At the r²SCAN-D4/SMD//B3LYP-D4 with no outer waters level, the aqueous conversion of [Hg(C2H8N2)(H2O)3]²⁺ (distorted square pyramidal, singlet, ligand bound by 2 amine N) to [Hg(C2H9N2)(OH)(H2O)]²⁺ (T-shaped, singlet, ligand bound by 1 amine N, protonated at amine N) (balanced by liquid water; ligand, in any protonation state: ethylenediamine) (remark: not checked against measurements) shows a standard ΔG at 25 °C of -21.9 kJ/mol.
According to ωB97M-V/SMD//B3LYP-D4 with no outer waters, the aqueous conversion of [Fe(C4H4O5)(H2O)4]⁺ (octahedral, sextet, ligand bound by 1 alcohol O and 1 carboxyl O, protonated at carboxyl O) to [Fe(C4H4O5)(H2O)3]⁺ (octahedral, sextet, ligand bound by 1 alcohol O and 2 carboxyl O, protonated at carboxyl O) (balanced by liquid water; ligand, in any protonation state: L-malate) (remark: not checked against measurements) has a standard ΔG at 25 °C of 11.1 kJ/mol.
According to PBE0-D3(BJ)/SMD//B3LYP-D4 with no outer waters, the aqueous conversion of [TiO(C3H4O4)(H2O)4]²⁺ (distorted octahedral, singlet, ligand bound by 1 carboxyl O, protonated at carboxyl O ×2) to [Ti(C3H3O4)(OH)(H2O)3]²⁺ (octahedral, singlet, ligand bound by 2 carboxyl O, protonated at carboxyl O) (balanced by liquid water; ligand, in any protonation state: malonate) (remark: not checked against measurements) has a standard ΔG at 25 °C of 3.9 kJ/mol.
At the ωB97M-V/SMD//B3LYP-D4 with 12 explicit outer waters and a learned potential's vibrations level, the aqueous conversion of [GeF3(OH)2]⁻ (trigonal bipyramidal, singlet) to [GeF3(OH)2(H2O)]⁻ (octahedral, singlet) (balanced by liquid water) (remark: not checked against measurements; unsure by about 10 kJ/mol) shows a standard ΔG at 25 °C of 3.0 kJ/mol.
According to ωB97M-V/SMD//B3LYP-D4 with no outer waters, the aqueous conversion of [Y(C2H3O2)(H2O)6]²⁺ (dodecahedral, singlet, ligand bound by 2 carboxyl O) to [Y(C2H3O2)(H2O)7]²⁺ (square antiprismatic, singlet, ligand bound by 1 carboxyl O) (balanced by liquid water; ligand, in any protonation state: acetate) (remark: not checked against measurements) has a standard ΔG at 25 °C of 5.1 kJ/mol.
At the ωB97M-V/SMD//B3LYP-D4 with no outer waters level, the aqueous conversion of C2H7O7P2⁻ (singlet, closed by a hydrogen bond from an acidic OH to another of its oxygens, protonated at alcohol O and phosphoryl O ×3) to C2H7O7P2⁻ (singlet, protonated at alcohol O and phosphoryl O ×3) (ligand, in any protonation state: 1-hydroxyethane-1,1-diphosphonate) (remark: not checked against measurements) shows a standard ΔG at 25 °C of 20.8 kJ/mol.
At the PBE0-D3(BJ)/SMD//B3LYP-D4 with no outer waters level, the aqueous conversion of [Zn(C5H5N)(H2O)5]²⁺ (octahedral, singlet, ligand bound by 1 ring N) to [Zn(C5H5N)(H2O)4]²⁺ (trigonal bipyramidal, singlet, ligand bound by 1 ring N) (balanced by liquid water; ligand, in any protonation state: pyridine) (remark: not checked against measurements) shows a standard ΔG at 25 °C of 2.4 kJ/mol.
At the ωB97M-V/SMD//B3LYP-D4 with 12 explicit outer waters and a learned potential's vibrations level, the aqueous conversion of [VOF2(OH)(H2O)]⁻ (trigonal bipyramidal, doublet) to [VOF2(OH)(H2O)2]⁻ (octahedral, doublet) (liquid water as the balancing species) (remark: not checked against measurements; unsure by about 10 kJ/mol) shows a standard ΔG at 25 °C of 24.0 kJ/mol.
According to r²SCAN-D4/SMD//B3LYP-D4 with no outer waters, the aqueous conversion of [In(C7H6N2)(OH)(H2O)4]²⁺ (octahedral, singlet, ligand bound by 1 ring N, protonated at ring N) to [In(C7H6N2)(OH)(H2O)3]²⁺ (trigonal bipyramidal, singlet, ligand bound by 1 ring N, protonated at ring N) (balanced by liquid water; ligand, in any protonation state: benzimidazole) (remark: not checked against measurements) has a standard ΔG at 25 °C of 22.7 kJ/mol.
At the ωB97M-V/SMD//B3LYP-D4 with no outer waters level, the aqueous conversion of [MgF(OH)(H2O)4] (distorted octahedral, singlet) to [MgF(OH)(H2O)3] (trigonal bipyramidal, singlet) (balanced by liquid water) (remark: not checked against measurements) shows a standard ΔG at 25 °C of -7.7 kJ/mol.
According to PBE0-D3(BJ)/SMD//B3LYP-D4 with no outer waters, the aqueous conversion of [CdCl(OH)(H2O)3] (distorted trigonal bipyramidal, singlet) to [CdCl(OH)(H2O)2] (tetrahedral, singlet) (balanced by liquid water) (remark: not checked against measurements) has a standard ΔG at 25 °C of -6.1 kJ/mol.
According to LC-ωPBE-D3(BJ)/SMD//B3LYP-D4 with no outer waters, the aqueous conversion of [Sb(C2H3O2)(OH)2(H2O)] (seesaw, singlet, ligand bound by 1 carboxyl O) to [Sb(C2H4O2)(OH)3] (seesaw, singlet, ligand bound by 1 carboxyl O, protonated at carboxyl O) (balanced by liquid water; ligand, in any protonation state: acetate) (remark: not checked against measurements) has a standard ΔG at 25 °C of 4.0 kJ/mol.
According to ωB97M-V/SMD//B3LYP-D4 with no outer waters, the aqueous conversion of [Co(O2)(H2O)5]⁺ (octahedral, quintet, ligand bound by 1 O) to [Co(O2)(H2O)4]⁺ (octahedral, quintet, ligand bound by 2 O) (balanced by liquid water; ligand, in any protonation state: peroxide) (remark: not checked against measurements; a ligand is largely a radical, so the oxidation state is only formal) has a standard ΔG at 25 °C of 5.4 kJ/mol.
According to ωB97M-V/SMD//B3LYP-D4 with 12 explicit outer waters and a learned potential's vibrations, the aqueous conversion of [Ge(C2H4NO2)(OH)3(H2O)] (octahedral, singlet, ligand bound by 1 amine N and 1 carboxyl O) to [Ge(C2H4NO2)(OH)3] (trigonal bipyramidal, singlet, ligand bound by 1 amine N and 1 carboxyl O) (balanced by liquid water; ligand, in any protonation state: glycinate) (remark: not checked against measurements; unsure by about 10 kJ/mol) has a standard ΔG at 25 °C of 13.0 kJ/mol.
According to LC-ωPBE-D3(BJ)/SMD//B3LYP-D4 with no outer waters, the aqueous conversion of [In(C4H5NO4)(H2O)4]⁺ (capped trigonal prismatic, singlet, ligand bound by 1 amine N and 2 carboxyl O) to [In(C4H5NO4)(H2O)3]⁺ (octahedral, singlet, ligand bound by 1 amine N and 2 carboxyl O) (balanced by liquid water; ligand, in any protonation state: iminodiacetate) (remark: not checked against measurements) has a standard ΔG at 25 °C of -11.1 kJ/mol.
According to ωB97M-V/SMD//B3LYP-D4 with no outer waters, the aqueous conversion of [Hf(HPO4)(OH)3(H2O)2]⁻ (distorted octahedral, singlet, ligand bound by 1 phosphoryl O, protonated at phosphoryl O) to [Hf(HPO4)(OH)3(H2O)]⁻ (octahedral, singlet, ligand bound by 2 phosphoryl O, protonated at phosphoryl O) (balanced by liquid water; ligand, in any protonation state: phosphate) (remark: not checked against measurements) has a standard ΔG at 25 °C of 2.8 kJ/mol.
According to r²SCAN-D4/SMD//B3LYP-D4 with no outer waters, the aqueous conversion of [In(C9H6NO)(H2O)4]²⁺ (octahedral, singlet, ligand bound by 1 phenolic O and 1 ring N) to [In(C9H7NO)(OH)(H2O)4]²⁺ (octahedral, singlet, ligand bound by 1 phenolic O, protonated at ring N) (balanced by liquid water; ligand, in any protonation state: 8-hydroxyquinolinate) (remark: not checked against measurements; a structure keeps a stray imaginary mode) has a standard ΔG at 25 °C of 26.1 kJ/mol.
At the r²SCAN-D4/SMD//B3LYP-D4 with no outer waters level, the aqueous conversion of [Bi(H2O)8]³⁺ (square antiprismatic, singlet) to [Bi(H2O)9]³⁺ (tricapped trigonal prismatic, singlet) (balanced by liquid water) (remark: not checked against measurements) shows a standard ΔG at 25 °C of 0.2 kJ/mol.
According to r²SCAN-D4/SMD//B3LYP-D4 with no outer waters, the aqueous conversion of [Ru(C2H3O2)(H2O)5]⁺ (octahedral, singlet, ligand bound by 1 carboxyl O) to [Ru(C2H3O2)(H2O)4]⁺ (octahedral, singlet, ligand bound by 2 carboxyl O) (balanced by liquid water; ligand, in any protonation state: acetate) (remark: not checked against measurements) has a standard ΔG at 25 °C of 10.7 kJ/mol.
At the PBE0-D3(BJ)/SMD//B3LYP-D4 with no outer waters level, the aqueous conversion of [ZnF(H2O)5]⁺ (octahedral, singlet) to [ZnF(H2O)3]⁺ (tetrahedral, singlet) (liquid water as the balancing species) (remark: not checked against measurements) shows a standard ΔG at 25 °C of 8.1 kJ/mol.
At the ωB97M-V/SMD//B3LYP-D4 with 12 explicit outer waters and a learned potential's vibrations level, the aqueous conversion of [Ge(C3H2O4)2(H2O)2] (octahedral, singlet, ligand bound by 4 carboxyl O) to [Ge(C3H2O4)(C3H3O4)(OH)(H2O)2] (octahedral, singlet, ligand bound by 3 carboxyl O, protonated at carboxyl O) (balanced by liquid water; ligand, in any protonation state: malonate) (remark: not checked against measurements; unsure by about 10 kJ/mol) shows a standard ΔG at 25 °C of 25.0 kJ/mol.
At the r²SCAN-D4/SMD//B3LYP-D4 with no outer waters level, the aqueous conversion of [MnF2(H2O)4] (octahedral, sextet) to [MnF2(H2O)2] (tetrahedral, sextet) (liquid water as the balancing species) (remark: not checked against measurements) shows a standard ΔG at 25 °C of 5.5 kJ/mol.
At the LC-ωPBE-D3(BJ)/SMD//B3LYP-D4 with no outer waters level, the aqueous conversion of [Zn(C2O4)(H2O)4] (octahedral, singlet, ligand bound by 2 carboxyl O) to [Zn(C2O4)(H2O)2] (tetrahedral, singlet, ligand bound by 2 carboxyl O) (balanced by liquid water; ligand, in any protonation state: oxalate) (remark: not checked against measurements) shows a standard ΔG at 25 °C of 10.9 kJ/mol.
According to r²SCAN-D4/SMD//B3LYP-D4 with no outer waters, the aqueous conversion of [Ge(C3H3O4)(OH)3] (tetrahedral, singlet, ligand bound by 1 carboxyl O, protonated at carboxyl O) to [Ge(C3H2O4)(OH)2(H2O)2] (octahedral, singlet, ligand bound by 2 carboxyl O) (balanced by liquid water; ligand, in any protonation state: malonate) (remark: not checked against measurements) has a standard ΔG at 25 °C of 15.7 kJ/mol.